Calculated properties

GaN₃OSr₄ in Pbca, #61 by HSE06 → calculated VBM–CBM gap 2.3 eV
BiFePd₆ in Fm3̄m, #225 by r2SCAN → DOS at the Fermi level (SOC included) 0.20 per eV per atom
AsBiCa₂Cs₂ in P4mm, #99 by r²SCAN+rVV10 → energy offset between the first and second valence bands 0.00 eV
LaNO₂Ti in P1, #1 by r2SCAN → hole effective mass m_h* at 18° from [100] 0.44 m_0, hole effective mass at 18° from the normal to the ac plane 0.55 m_0
AgBiCaTe₃ in P2₁/m, #11 by r²SCAN+rVV10 shifted to the HSE06 gap → n(0) 3.58, electronic dielectric constant 12.8, optical constant n at 589 nm 4.95, double refraction at long wavelengths 0.232, birefringence (λ = 589 nm) 0.522, energy at which direct absorption first reaches 1 per micrometre 1.83 eV
CsSe₃SiTl in P1̄, #2 by HSE06 → calculated VBM–CBM gap 2.6 eV
HINa₂O in P2₁/m, #11 by r2SCAN → occupation n_2p per O atom 5.2, occupied O 2p band centre relative to the VBM -2.44 eV, occupation n_1s per H atom 0.3, occupied H 1s band centre relative to the VBM -5.30 eV, occupation n_5p per I atom 5.7, occupied I 5p band centre relative to the VBM -1.72 eV
VSeS in R-3m by r²SCAN+rVV10 → nearest-neighbour V–S distance 2.34 Å, nearest-neighbour V–Se distance 2.51 Å
Al₃Au₄Cu₄ in I4/mmm, #139 by r2SCAN → E_form -0.2 eV/atom
In₂SbTi₅ in I4/mmm, #139 by r2SCAN → nearest-neighbour Ti–Sb distance 2.90 Å, smallest titanium–titanium separation d_min 2.90 Å, smallest indium–indium separation d_min 2.95 Å
Ba2Zn4Al3Sn in P-4m2 by r2SCAN → bulk elastic modulus 52 GPa
B₂F₈Ge in C2/m, #12 by r²SCAN + spin-orbit coupling → valence-band spin splitting 0.00 meV, valence-band spin-splitting coefficient α 0.00 eV Å, magnitude of the conduction-band spin splitting 0.00 meV, k-linear conduction-band spin-splitting coefficient 0.00 eV Å
Mo₂V₂W₃ in C2/m, #12 by r2SCAN → mean Bader atomic volume of vanadium 11.1 Å³, mean Bader atomic volume of tungsten 16.8 Å³, mean Bader atomic volume of molybdenum 16.4 Å³
Ag₂La₆Zn in P3̄m1, #164 by r2SCAN → La 5d contribution to N(E_F) in states per eV per La atom 1.01, La 4f contribution to N(E_F) in states per eV per La atom 0.12, Ag 4d contribution to N(E_F) in states per eV per Ag atom 0.084, Zn 3d contribution to N(E_F) in states per eV per Zn atom 0.007
Br₈KScSn₂ in P2/m, #10 by r²SCAN+rVV10 → energy offset between the first and second valence bands 0.09 eV
Ag₈CuZn₂ in C2/m, #12 by r2SCAN → interband imaginary permittivity ε″ at 3 eV 3.9, interband imaginary permittivity ε″ at 5 eV 3.8